Q: What does r²SCAN give for MgCuAgAu (space group No. 129)?
A: The interband ε<sub>2</sub> at 0.5 eV is 97, the interband ε<sub>2</sub> at 0.75 eV is 34, the interband ε<sub>2</sub> at 1 eV is 21, the interband ε<sub>2</sub> at 1.25 eV is 15, the interband ε<sub>2</sub> at 1.5 eV is 8.6 and the interband ε<sub>2</sub> at 2 eV is 3.6.

Task: estimate the r²SCAN result for Cu<sub>2</sub>AgAu<sub>2</sub>Zn<sub>2</sub> (space group No. 12).
Answer: interband ε<sub>2</sub> at 0.5 eV 103, interband ε<sub>2</sub> at 0.75 eV 80, interband ε<sub>2</sub> at 1 eV 35, interband ε<sub>2</sub> at 1.25 eV 18, interband ε<sub>2</sub> at 1.5 eV 9.8 and interband ε<sub>2</sub> at 2 eV 4.9

Q: What does r²SCAN give for YSc<sub>3</sub>Zn<sub>2</sub> (space group No. 26)?
A: The interband ε<sub>2</sub> at 3 eV is 10 and the interband ε<sub>2</sub> at 5 eV is 4.4.

Q: What does r²SCAN give for Ag5Al7 (space group Amm2)?
A: The interband ε<sub>2</sub> at 0.5 eV is 158, the interband ε<sub>2</sub> at 0.75 eV is 93, the interband ε<sub>2</sub> at 1 eV is 69, the interband ε<sub>2</sub> at 1.25 eV is 52, the interband ε<sub>2</sub> at 1.5 eV is 34 and the interband ε<sub>2</sub> at 2 eV is 23.

Q: What does r²SCAN give for Au2HfAl (space group Fm-3m)?
A: The interband ε<sub>2</sub> at 3 eV is 12 and the interband ε<sub>2</sub> at 5 eV is 8.9.

Task: estimate the r²SCAN result for Sr<sub>2</sub>Rh<sub>3</sub>CuSb<sub>4</sub> (space group No. 115).
Answer: interband ε<sub>2</sub> at 3 eV 6.0 and interband ε<sub>2</sub> at 5 eV 7.7

Task: estimate the r²SCAN result for ScPt2 (space group I41/amd).
Answer: interband ε<sub>2</sub> at 3 eV 20 and interband ε<sub>2</sub> at 5 eV 12

Task: estimate the r²SCAN result for ordered YSe<sub>0.8</sub>S<sub>0.2</sub> (space group No. 139).
Answer: interband ε<sub>2</sub> at 3 eV 1.2 and interband ε<sub>2</sub> at 5 eV 5.5

Q: What does r²SCAN give for Sc<sub>4</sub>Au<sub>2</sub>O (space group No. 139)?
A: The interband ε<sub>2</sub> at 3 eV is 9.2 and the interband ε<sub>2</sub> at 5 eV is 6.7.

Task: estimate the r²SCAN result for CaPd<sub>4</sub>In<sub>2</sub>Ga (space group No. 166).
Answer: interband ε<sub>2</sub> at 0.5 eV 83, interband ε<sub>2</sub> at 0.75 eV 35, interband ε<sub>2</sub> at 1 eV 18, interband ε<sub>2</sub> at 1.25 eV 15, interband ε<sub>2</sub> at 1.5 eV 10 and interband ε<sub>2</sub> at 2 eV 7.4

Q: What does r²SCAN give for Ti<sub>3</sub>Nb<sub>3</sub>Si<sub>4</sub> (space group No. 38)?
A: The interband ε<sub>2</sub> at 3 eV is 17 and the interband ε<sub>2</sub> at 5 eV is 11.

Task: estimate the r²SCAN result for Nb<sub>2</sub>CSe (space group No. 194).
Answer: interband ε<sub>2</sub> at 0.5 eV 40, interband ε<sub>2</sub> at 0.75 eV 38, interband ε<sub>2</sub> at 1 eV 29, interband ε<sub>2</sub> at 1.25 eV 33, interband ε<sub>2</sub> at 1.5 eV 33 and interband ε<sub>2</sub> at 2 eV 20

Q: What does r²SCAN give for NiAu<sub>2</sub>Zn (space group No. 99)?
A: The interband ε<sub>2</sub> at 3 eV is 8.7 and the interband ε<sub>2</sub> at 5 eV is 6.7.

Task: estimate the r²SCAN result for ordered Zr<sub>0.5</sub>Ti<sub>0.5</sub>N (space group No. 141).
Answer: interband ε<sub>2</sub> at 0.5 eV 13, interband ε<sub>2</sub> at 0.75 eV 3.9, interband ε<sub>2</sub> at 1 eV 2.0, interband ε<sub>2</sub> at 1.25 eV 1.7, interband ε<sub>2</sub> at 1.5 eV 1.4 and interband ε<sub>2</sub> at 2 eV 1.5

Q: What does r²SCAN give for Ni<sub>3</sub>Cu (space group No. 187)?
A: The interband ε<sub>2</sub> at 0.5 eV is 46, the interband ε<sub>2</sub> at 0.75 eV is 57, the interband ε<sub>2</sub> at 1 eV is 44, the interband ε<sub>2</sub> at 1.25 eV is 34, the interband ε<sub>2</sub> at 1.5 eV is 31 and the interband ε<sub>2</sub> at 2 eV is 24.

Q: What does r²SCAN give for Ti3NbGe2C2 (space group P3m1)?
A: The interband ε<sub>2</sub> at 0.5 eV is 39, the interband ε<sub>2</sub> at 0.75 eV is 35, the interband ε<sub>2</sub> at 1 eV is 34, the interband ε<sub>2</sub> at 1.25 eV is 24, the interband ε<sub>2</sub> at 1.5 eV is 20 and the interband ε<sub>2</sub> at 2 eV is 16.